Relaxed structures from a DFT study of these cases:
- an O vacancy with added 2 H near the interface of amorphous SiO2 on β-Ga2O3(-201)
- an O vacancy near the interface of amorphous SiO2 on β-Ga2O3(-201)

They can include metastable forms and reference structures, such as a clean host or a free molecule. Learned potentials proposed many of the starting structures, and made any amorphous part.

A periodic cell (Ga60H2O155Si33, charge +1, net moment 1 μB), relaxed in r2SCAN:
250
Lattice="10.5862 0 0 0.3246 10.5813 0 0 0 27.0751" pbc="T T T"
Ga 4.098 6.845 0.302
Ga 7.994 0.608 0.37
Ga 10.261 2.908 0.638
Ga 1.758 4.777 0.693
O 9.779 1.125 0.847
O 3.51 5.181 0.864
O 5.82 7.187 0.909
O 8.049 9.41 0.9
O 1.419 3.046 1.136
O 8.97 6.556 1.061
O 2.067 0.342 1.228
Ga 6.376 8.853 1.316
O 10.766 8.897 1.272
O 6.942 1.651 1.418
O 3.037 8.011 1.389
O 4.112 2.395 1.483
O 6.29 4.494 1.471
O 5.135 10.124 1.529
O 9.072 3.873 1.588
O 0.838 5.986 1.708
Ga 4.553 4.104 2.222
Ga 0.151 0.094 2.277
Ga 5.315 1.226 2.337
Ga 7.439 3.25 2.303
Ga 6.579 6.124 2.337
Ga 9.035 8.47 2.271
Ga 2.471 2.108 2.409
Ga 1.48 7.563 2.429
Ga 3.524 9.62 2.413
Ga 9.691 5.478 2.54
O 7.198 8.014 2.984
O 0.788 1.533 3.326
O 1.708 9.327 3.334
O 9.524 10.066 3.267
O 2.979 3.689 3.419
O 5.081 5.693 3.41
O 10.042 7.302 3.427
O 3.485 0.755 3.462
O 5.777 2.885 3.461
O 7.953 5.336 3.458
O 6.352 0.12 3.654
O 8.517 2.297 3.669
O 4.527 8.561 3.698
O 10.706 4.404 3.753
O 2.312 6.564 3.812
Ga 8.028 0.616 4.163
Ga 10.22 2.7 4.184
Ga 1.839 4.84 4.227
Ga 4.042 6.89 4.273
Ga 6.193 9.057 4.261
Ga 1.542 9.432 5.218
Ga 3.413 0.944 5.294
Ga 5.584 3.094 5.261
Ga 7.767 5.241 5.292
Ga 9.94 7.332 5.287
O 5.081 1.429 5.901
O 7.265 3.576 5.881
O 9.448 5.672 5.915
O 1.022 7.796 5.889
O 3.205 9.859 5.873
O 0.039 0.043 5.997
O 7.875 0.724 6.05
O 6.582 6.429 6.047
O 8.731 8.518 6.012
O 2.26 2.147 6.087
O 10.083 2.829 6.064
O 4.435 4.277 6.081
O 1.671 4.941 6.1
O 3.85 7.053 6.128
O 6.018 9.175 6.095
Ga 0.676 1.572 7.04
Ga 9.393 10.047 7.028
Ga 6.102 0.368 7.115
Ga 8.291 2.473 7.053
Ga 2.885 3.696 7.088
Ga 10.501 4.565 7.098
Ga 5.054 5.801 7.105
Ga 2.077 6.689 7.096
Ga 7.207 7.935 7.109
Ga 4.234 8.807 7.116
O 9.485 1.224 8.057
O 1.103 3.334 8.135
O 3.27 5.428 8.117
O 5.451 7.572 8.121
O 7.623 9.691 8.091
O 4.85 10.363 8.129
O 6.779 1.884 8.186
O 8.952 3.951 8.178
O 0.534 6.095 8.152
O 2.694 8.215 8.158
O 1.647 0.505 8.309
O 6.086 4.739 8.347
O 8.24 6.842 8.335
O 10.402 8.979 8.3
O 3.906 2.653 8.378
Ga 3.332 0.982 8.853
Ga 7.778 5.157 8.91
Ga 9.937 7.293 8.856
Ga 1.508 9.406 8.88
Ga 5.596 3.071 8.968
Ga 9.3 1.395 9.873
Ga 7.466 9.839 9.948
Ga 0.944 3.474 9.986
Ga 3.125 5.525 9.956
Ga 5.302 7.675 9.971
O 9.168 10.295 10.447
O 0.374 1.826 10.534
O 4.794 5.998 10.489
O 6.996 8.146 10.466
O 2.63 3.877 10.611
O 3.069 1.079 10.706
O 2.015 6.777 10.738
O 9.826 7.374 10.729
O 5.975 0.41 10.751
O 5.556 3.245 10.842
O 7.649 5.226 10.788
O 4.219 8.924 10.787
O 1.384 9.479 10.761
O 10.368 4.627 10.881
O 8.312 2.366 11.177
Ga 4.668 10.578 11.642
Ga 0.49 6.191 11.702
Ga 7.982 7.095 11.681
Ga 2.684 8.288 11.734
Ga 10.194 9.197 11.663
Ga 1.412 0.774 11.77
Ga 5.742 4.938 11.796
Ga 8.791 4.157 11.922
Ga 6.429 1.886 11.998
Ga 3.54 2.875 12.036
O 6.353 6.504 12.579
O 8.64 8.683 12.587
O 10.414 0.202 12.66
O 4.705 1.533 12.722
O 2.977 10.06 12.739
O 0.753 7.874 12.844
Ga 9.113 1.439 12.854
O 1.929 2.297 12.89
O 4.204 4.457 12.872
O 9.006 5.917 12.937
O 1.461 5.17 12.993
O 3.679 7.347 13.027
O 7.467 0.789 13.178
O 6.938 3.657 13.16
O 9.704 3.124 13.283
H 5.783 9.24 13.324
Ga 0.852 3.557 13.708
Ga 3.118 5.745 13.655
H 2.954 10.092 13.705
Ga 5.507 7.663 13.754
Ga 7.703 9.531 13.971
Si 8.477 6.433 14.461
Si 0.594 7.854 14.482
O 7.368 7.597 14.582
Si 7.005 3.771 14.826
O 9.819 7.178 15.047
O 0.942 9.357 14.955
O 1.711 6.822 15.056
O 7.932 5.072 15.171
O 0.767 4.171 15.43
O 4.771 7.287 15.375
O 7.636 2.421 15.471
O 5.529 3.942 15.517
O 9.287 0.33 15.654
O 3.174 5.125 15.678
Si 1.534 5.46 15.974
Si 0.516 10.399 16.132
O 1.193 1.09 16.315
Si 8.108 1.197 16.411
O 3.256 2.749 16.432
Si 4.208 4.052 16.43
Si 4.834 8.027 16.771
O 3.892 9.377 16.863
O 6.854 0.334 16.967
O 6.365 8.463 17.141
Si 2.141 1.977 17.325
O 0.956 5.924 17.377
O 0.536 9.483 17.446
O 8.923 1.716 17.695
O 4.5 4.537 17.95
O 4.229 7.103 17.973
Si 6.747 9.748 18.041
O 8.087 4.124 18.174
O 3.041 1.044 18.265
O 1.295 2.935 18.323
Si 3.811 10.092 18.337
O 9.144 6.406 18.689
Si 4.872 5.888 18.814
O 6.472 6.121 18.792
Si 10.762 6.247 18.77
Si 8.444 2.708 18.86
O 5.36 10.071 18.872
Si 1 9.17 18.969
O 7.995 9.463 19.038
Si 7.895 5.449 19.093
O 2.585 9.417 19.175
O 0.759 7.624 19.327
O 7.074 2.17 19.547
Si 0.618 3.418 19.733
O 0.538 5.03 19.745
O 10.548 10.076 19.835
O 9.71 2.808 19.856
O 4.305 5.893 20.326
Si 9.003 9.768 20.282
O 7.892 4.965 20.634
Si 6.944 1.543 21.049
O 8.102 0.433 21.107
O 1.416 3.022 21.055
O 5.489 0.88 21.276
O 9.11 8.533 21.323
O 3.315 10.289 21.734
Si 4.388 5.586 21.938
Si 7.297 4.346 22.017
O 7.333 2.727 22.072
Si 4.145 0.815 22.177
O 3.555 2.299 22.205
O 5.732 4.716 22.161
Si 2.339 3.331 22.345
O 3.021 4.795 22.328
O 0.889 8.79 22.549
Si 9.829 8.652 22.78
Si 2.167 9.781 22.83
O 4.509 6.874 22.919
O 8.267 4.92 23.165
O 1.189 0.587 23.311
O 9.28 10.009 23.498
O 9.319 7.347 23.596
O 4.577 0.496 23.7
O 1.461 3.103 23.715
O 3.068 9.19 24.031
Si 8.261 6.218 24.132
O 6.722 6.632 24.248
Si 0.918 1.73 24.396
Si 5.212 7.171 24.386
O 9.924 1.612 24.746
O 5.522 8.748 24.686
Si 4.408 9.889 24.658
Si 8.993 0.253 24.887
O 8.702 5.795 25.613
O 4.269 6.653 25.58
O 7.671 0.735 25.654
O 1.665 1.441 25.823
O 9.917 9.71 25.917
O 4.078 10.479 26.132
O 0.227 7.235 26.311
O 1.798 9.383 26.333
Si 2.254 0.178 26.668
O 10.706 4.644 26.717
Si 0.366 8.788 26.692
Si 9.777 6.049 26.765

A periodic cell (Ga60H2O155Si33, charge +1, net moment 1 μB), relaxed in r2SCAN:
250
Lattice="10.5862 0 0 0.3246 10.5813 0 0 0 27.0751" pbc="T T T"
Ga 4.095 6.857 0.304
Ga 7.991 0.622 0.371
Ga 10.26 2.917 0.646
Ga 1.756 4.789 0.697
O 9.779 1.135 0.844
O 3.508 5.192 0.863
O 5.818 7.202 0.903
O 8.047 9.424 0.899
O 1.421 3.055 1.134
O 8.963 6.563 1.062
O 2.066 0.349 1.225
Ga 6.372 8.868 1.315
O 10.76 8.906 1.272
O 6.941 1.668 1.417
O 3.034 8.023 1.388
O 4.111 2.411 1.484
O 6.291 4.508 1.467
O 5.133 10.14 1.526
O 9.072 3.885 1.592
O 0.833 6 1.706
Ga 4.553 4.12 2.223
Ga 0.148 0.106 2.279
Ga 5.313 1.242 2.337
Ga 7.437 3.267 2.306
Ga 6.58 6.138 2.333
Ga 9.03 8.485 2.274
Ga 2.471 2.124 2.413
Ga 1.476 7.575 2.43
Ga 3.521 9.635 2.413
Ga 9.689 5.49 2.545
O 7.195 8.028 2.981
O 0.784 1.548 3.327
O 1.703 9.341 3.332
O 9.52 10.081 3.268
O 2.976 3.705 3.421
O 5.077 5.71 3.401
O 10.036 7.314 3.427
O 3.482 0.771 3.459
O 5.777 2.904 3.459
O 7.951 5.346 3.459
O 6.352 0.134 3.649
O 8.517 2.311 3.672
O 4.526 8.575 3.691
O 10.706 4.417 3.758
O 2.308 6.575 3.811
Ga 8.026 0.631 4.167
Ga 10.219 2.713 4.195
Ga 1.837 4.852 4.239
Ga 4.039 6.905 4.269
Ga 6.19 9.072 4.258
Ga 1.536 9.45 5.217
Ga 3.407 0.968 5.293
Ga 5.58 3.116 5.26
Ga 7.767 5.254 5.294
Ga 9.934 7.346 5.289
O 5.079 1.449 5.889
O 7.262 3.591 5.884
O 9.447 5.687 5.921
O 1.015 7.813 5.883
O 3.2 9.88 5.861
O 0.034 0.063 5.996
O 6.581 6.448 6.034
O 8.722 8.536 6.005
O 7.872 0.741 6.054
O 2.253 2.174 6.081
O 10.077 2.846 6.077
O 4.429 4.303 6.071
O 1.665 4.96 6.113
O 3.845 7.074 6.12
O 6.014 9.196 6.089
Ga 0.677 1.591 7.043
Ga 9.384 10.064 7.022
Ga 6.094 0.39 7.112
Ga 8.285 2.493 7.068
Ga 2.882 3.721 7.091
Ga 10.494 4.586 7.121
Ga 5.05 5.825 7.093
Ga 2.07 6.712 7.1
Ga 7.2 7.954 7.1
Ga 4.226 8.833 7.111
O 9.484 1.236 8.068
O 3.276 5.46 8.123
O 5.454 7.587 8.103
O 2.68 8.245 8.135
O 7.608 9.708 8.097
O 4.841 10.393 8.109
O 6.768 1.903 8.185
O 1.097 3.345 8.152
O 8.939 3.976 8.186
O 0.522 6.125 8.158
O 1.647 0.526 8.307
O 6.082 4.768 8.341
O 8.227 6.866 8.341
O 10.378 9 8.292
O 3.908 2.683 8.357
Ga 3.335 1.012 8.855
Ga 7.766 5.183 8.919
Ga 9.921 7.32 8.865
Ga 1.491 9.427 8.866
Ga 5.591 3.101 8.959
Ga 9.343 1.365 9.885
Ga 5.313 7.686 9.947
Ga 0.967 3.447 10.013
Ga 3.148 5.566 9.966
Ga 7.43 9.857 9.951
O 4.829 6.013 10.517
O 6.998 8.154 10.494
O 9.129 10.299 10.495
O 0.387 1.812 10.605
O 2.635 3.927 10.621
O 3.091 1.2 10.683
O 2.037 6.826 10.728
O 9.797 7.377 10.748
O 4.229 8.94 10.691
O 1.299 9.47 10.72
O 5.939 0.399 10.788
O 5.581 3.28 10.829
O 7.643 5.254 10.811
O 10.378 4.642 10.863
O 8.326 2.38 11.158
Ga 4.244 0.025 11.671
Ga 0.53 6.212 11.657
Ga 7.979 7.103 11.702
Ga 2.69 8.414 11.706
Ga 10.182 9.192 11.688
Ga 5.762 4.96 11.835
Ga 1.467 0.724 11.889
Ga 8.816 4.163 11.888
Ga 6.403 1.902 11.958
Ga 3.538 2.88 12.015
O 3.006 10.055 12.643
O 10.397 0.185 12.698
O 4.717 1.578 12.73
O 6.39 6.53 12.687
O 8.626 8.655 12.676
Ga 9.147 1.474 12.784
O 0.721 7.851 12.843
O 1.937 2.327 12.905
O 4.21 4.47 12.877
O 1.438 5.177 12.98
O 8.987 5.898 12.958
O 3.643 7.334 12.96
O 7.491 0.842 13.141
O 6.932 3.656 13.168
O 9.701 3.147 13.28
H 5.854 9.23 13.378
Ga 3.092 5.739 13.617
Ga 5.341 7.712 13.64
Ga 0.855 3.563 13.711
Ga 7.656 9.69 13.867
Si 8.595 6.282 14.516
Si 0.641 7.806 14.475
Si 7.011 3.704 14.828
O 7.478 7.468 14.825
O 1.804 6.803 15.034
O 0.907 9.301 14.974
O 9.929 7.024 15.085
O 8.012 4.946 15.215
O 4.828 7.288 15.331
O 0.79 4.183 15.433
O 7.617 2.337 15.461
O 5.554 3.907 15.547
O 9.263 0.252 15.679
O 3.212 5.097 15.718
H 7.279 7.663 15.767
Si 1.584 5.453 15.98
Si 0.512 10.349 16.138
O 1.17 1.052 16.337
Si 8.104 1.143 16.423
O 3.265 2.704 16.444
Si 4.223 4.002 16.448
Si 4.811 7.994 16.745
O 3.888 9.336 16.866
O 6.844 0.281 16.979
O 6.381 8.412 17.099
Si 2.144 1.929 17.327
O 1.001 5.943 17.376
O 0.541 9.438 17.46
O 8.914 1.677 17.7
O 4.244 7.044 17.933
O 4.524 4.478 17.974
Si 6.751 9.696 18.047
O 8.1 4.096 18.171
O 3.05 0.995 18.267
O 1.306 2.891 18.329
Si 3.804 10.041 18.344
O 9.151 6.381 18.652
Si 4.889 5.846 18.806
O 6.489 6.099 18.768
Si 10.772 6.225 18.757
Si 8.443 2.679 18.86
O 5.359 9.978 18.87
Si 0.996 9.135 18.984
O 7.999 9.4 19.035
Si 7.91 5.423 19.084
O 2.586 9.366 19.186
O 0.746 7.593 19.359
O 7.065 2.156 19.54
Si 0.618 3.383 19.728
O 0.526 4.994 19.719
O 10.544 10.05 19.84
O 9.71 2.77 19.855
O 4.324 5.89 20.316
Si 9 9.737 20.285
O 7.902 4.953 20.628
Si 6.934 1.529 21.042
O 8.083 0.408 21.086
O 1.411 3.009 21.058
O 5.477 0.868 21.263
O 9.102 8.512 21.334
O 3.306 10.283 21.729
Si 4.395 5.578 21.931
Si 7.303 4.334 22.013
O 7.335 2.712 22.062
O 5.737 4.704 22.149
Si 4.137 0.807 22.172
O 3.556 2.294 22.199
Si 2.34 3.325 22.341
O 3.024 4.789 22.309
O 0.881 8.787 22.554
Si 9.822 8.645 22.791
Si 2.161 9.776 22.832
O 4.512 6.863 22.914
O 8.267 4.913 23.162
O 1.19 0.585 23.31
O 9.271 10.009 23.496
O 9.314 7.341 23.606
O 4.574 0.488 23.693
O 1.465 3.102 23.713
O 3.067 9.181 24.026
Si 8.258 6.207 24.137
O 6.717 6.617 24.248
Si 0.918 1.73 24.395
Si 5.209 7.165 24.384
O 9.923 1.613 24.735
O 5.523 8.743 24.673
Si 4.406 9.881 24.654
Si 8.989 0.257 24.886
O 8.697 5.785 25.617
O 4.263 6.658 25.579
O 7.67 0.743 25.653
O 1.666 1.441 25.819
O 9.916 9.715 25.911
O 4.075 10.474 26.126
O 10.802 7.241 26.309
O 1.794 9.385 26.331
Si 2.252 0.178 26.668
O 10.706 4.65 26.719
Si 0.36 8.793 26.693
Si 9.772 6.052 26.769

A periodic cell (Ga60H2O155Si33, charge +1, net moment 1 μB), relaxed in r2SCAN:
250
Lattice="10.5862 0 0 0.3246 10.5813 0 0 0 27.0751" pbc="T T T"
Ga 4.099 6.853 0.29
Ga 7.996 0.614 0.366
Ga 10.262 2.913 0.626
Ga 1.76 4.784 0.68
O 9.781 1.132 0.841
O 3.512 5.187 0.848
O 5.822 7.193 0.894
O 8.051 9.416 0.89
O 1.42 3.054 1.126
O 8.971 6.565 1.057
O 2.065 0.35 1.22
Ga 6.377 8.858 1.3
O 10.768 8.901 1.264
O 6.944 1.659 1.411
O 3.037 8.017 1.376
O 4.113 2.402 1.47
O 6.295 4.5 1.455
O 5.138 10.13 1.516
O 9.076 3.88 1.578
O 0.838 5.992 1.694
Ga 4.556 4.111 2.207
Ga 0.153 0.099 2.269
Ga 5.315 1.233 2.325
Ga 7.441 3.259 2.294
Ga 6.583 6.129 2.322
Ga 9.036 8.471 2.259
Ga 2.473 2.115 2.398
Ga 1.48 7.567 2.417
Ga 3.525 9.626 2.4
Ga 9.695 5.481 2.532
O 7.2 8.016 2.969
O 0.79 1.539 3.319
O 1.71 9.331 3.321
O 9.525 10.069 3.256
O 3.488 0.761 3.446
O 5.78 2.894 3.447
O 2.982 3.695 3.408
O 7.956 5.335 3.446
O 5.082 5.699 3.391
O 10.043 7.304 3.416
O 6.354 0.125 3.64
O 8.521 2.304 3.661
O 10.71 4.409 3.749
O 4.528 8.565 3.68
O 2.311 6.566 3.799
Ga 8.03 0.621 4.148
Ga 10.224 2.704 4.178
Ga 1.844 4.842 4.223
Ga 6.194 9.06 4.241
Ga 4.042 6.894 4.254
Ga 5.585 3.1 5.246
Ga 1.542 9.432 5.204
Ga 3.412 0.951 5.279
Ga 7.774 5.237 5.28
Ga 9.942 7.329 5.275
O 5.083 1.433 5.878
O 7.266 3.575 5.874
O 9.452 5.671 5.91
O 1.022 7.795 5.875
O 3.206 9.864 5.851
O 0.04 0.045 5.98
O 7.879 0.724 6.037
O 6.585 6.429 6.022
O 8.729 8.517 5.99
O 2.257 2.156 6.065
O 10.083 2.831 6.061
O 4.434 4.284 6.062
O 1.676 4.944 6.099
O 3.849 7.055 6.108
O 6.018 9.177 6.074
Ga 0.683 1.572 7.025
Ga 8.293 2.471 7.048
Ga 9.391 10.047 7.004
Ga 6.1 0.368 7.092
Ga 2.886 3.701 7.077
Ga 10.503 4.565 7.102
Ga 5.053 5.808 7.078
Ga 2.08 6.692 7.088
Ga 7.205 7.935 7.081
Ga 4.231 8.814 7.098
O 9.492 1.22 8.05
O 1.107 3.325 8.132
O 3.286 5.444 8.124
O 0.535 6.1 8.142
O 5.457 7.565 8.091
O 2.689 8.223 8.126
O 7.614 9.686 8.074
O 4.849 10.371 8.099
O 6.777 1.879 8.166
O 8.947 3.954 8.172
O 1.654 0.507 8.29
O 3.91 2.659 8.342
O 6.082 4.748 8.328
O 8.233 6.844 8.32
O 10.388 8.98 8.271
Ga 3.34 0.989 8.842
Ga 9.932 7.297 8.829
Ga 5.596 3.075 8.929
Ga 7.769 5.161 8.891
Ga 1.499 9.408 8.85
Ga 9.349 1.35 9.87
Ga 5.313 7.661 9.933
Ga 7.437 9.831 9.925
Ga 0.982 3.426 9.991
Ga 3.161 5.544 9.971
O 4.853 5.985 10.525
O 7.005 8.123 10.458
O 9.136 10.28 10.452
O 0.395 1.794 10.582
O 2.647 3.899 10.608
O 3.09 1.173 10.672
O 2.052 6.799 10.748
O 9.814 7.352 10.709
O 4.23 8.905 10.69
O 1.313 9.449 10.703
O 5.938 0.36 10.766
O 5.593 3.233 10.797
O 10.396 4.619 10.84
O 7.644 5.226 10.786
O 8.324 2.348 11.154
Ga 8.025 7.079 11.632
Ga 10.198 9.184 11.644
Ga 0.529 6.191 11.664
Ga 2.698 8.385 11.719
Ga 4.566 10.575 11.656
Ga 8.84 4.129 11.849
Ga 5.772 4.873 11.819
Ga 1.464 0.705 11.876
Ga 6.403 1.855 11.928
Ga 3.526 2.848 12.012
O 6.357 6.532 12.618
O 8.622 8.659 12.587
O 3.003 10.034 12.636
O 10.388 0.172 12.668
O 4.718 1.549 12.71
Ga 9.128 1.442 12.803
O 0.686 7.857 12.831
O 1.926 2.306 12.9
O 4.206 4.44 12.852
O 9.018 5.855 12.89
O 1.443 5.155 12.979
O 3.664 7.31 12.982
O 7.471 0.787 13.125
O 6.902 3.651 13.142
H 5.846 9.224 13.234
O 9.693 3.119 13.267
Ga 3.097 5.712 13.617
Ga 0.845 3.543 13.714
Ga 5.352 7.725 13.714
Ga 7.613 9.617 13.763
Si 8.519 6.277 14.419
O 7.271 7.334 14.42
Si 0.536 7.856 14.466
Si 6.976 3.718 14.808
O 1.654 6.825 15.033
O 9.742 7.163 15.028
O 0.842 9.344 14.962
O 8.008 4.939 15.165
H 7.405 9.566 15.257
O 7.553 2.345 15.441
O 0.749 4.184 15.425
O 4.744 7.388 15.374
O 5.518 3.971 15.51
O 9.25 0.336 15.677
O 3.163 5.153 15.654
Si 1.517 5.476 15.964
Si 0.489 10.408 16.131
O 1.162 1.105 16.318
Si 8.087 1.199 16.443
O 3.231 2.776 16.425
Si 4.189 4.073 16.418
Si 4.802 8.086 16.791
O 3.863 9.423 16.905
O 6.838 0.376 17.067
O 6.34 8.502 17.167
Si 2.116 1.996 17.317
O 0.945 5.941 17.37
O 0.525 9.509 17.458
O 8.925 1.778 17.681
O 4.487 4.563 17.935
O 4.207 7.123 17.965
Si 6.715 9.769 18.102
O 8.065 4.155 18.181
O 3.022 1.087 18.278
O 1.273 2.963 18.311
Si 3.78 10.133 18.376
O 9.135 6.432 18.683
Si 4.859 5.912 18.805
O 6.458 6.153 18.783
Si 10.754 6.27 18.765
Si 8.438 2.743 18.865
O 5.325 10.087 18.924
Si 0.977 9.197 18.981
Si 7.881 5.484 19.094
O 7.958 9.452 19.09
O 2.556 9.461 19.213
O 0.751 7.645 19.326
O 7.079 2.185 19.554
Si 0.613 3.444 19.729
O 0.53 5.056 19.743
O 10.518 10.093 19.846
O 9.701 2.84 19.863
O 4.299 5.909 20.319
Si 8.983 9.777 20.313
O 7.877 5.005 20.635
O 1.419 3.047 21.045
O 8.088 0.447 21.134
Si 6.944 1.569 21.06
O 5.484 0.918 21.282
O 9.106 8.538 21.345
O 3.318 10.317 21.737
Si 4.382 5.609 21.933
Si 7.292 4.376 22.018
O 7.337 2.758 22.075
Si 4.144 0.845 22.184
O 3.548 2.326 22.217
O 5.724 4.736 22.162
Si 2.332 3.358 22.342
O 3.014 4.823 22.326
O 0.896 8.805 22.55
Si 9.838 8.663 22.793
Si 2.169 9.803 22.829
O 4.51 6.9 22.909
O 8.268 4.945 23.162
O 1.183 0.607 23.307
O 9.29 10.025 23.5
O 9.333 7.362 23.615
O 4.581 0.521 23.704
O 1.448 3.126 23.709
O 3.072 9.213 24.028
Si 8.263 6.237 24.136
O 6.725 6.656 24.241
Si 0.915 1.75 24.392
Si 5.213 7.192 24.377
O 5.524 8.768 24.682
Si 4.412 9.91 24.657
O 9.923 1.63 24.75
Si 8.995 0.269 24.889
O 8.694 5.804 25.617
O 4.268 6.669 25.567
O 7.67 0.747 25.651
O 1.667 1.456 25.815
O 9.916 9.723 25.917
O 4.079 10.496 26.132
O 0.226 7.244 26.303
O 1.797 9.396 26.323
Si 2.252 0.191 26.66
O 10.707 4.651 26.705
Si 0.367 8.797 26.685
Si 9.779 6.057 26.76
